Computed values

LAK on r²SCAN geometries run on 2H-CdS (P6₃mc) with Br substituting for 2.78% of the S, 5.5×10²⁰ cm⁻³, periodic array of neutral dopants, at the undoped r2SCAN+rVV10 lattice, no spin-orbit coupling (remark: the same calculation in HSE06 missed its lab check) finished: rigid-band optical mass m*_opt along c of the undoped crystal at matched electron density = 0.364 m0, optical mass tensor component normal to c for undoped host bands rigidly filled to the same electron density = 0.393 m0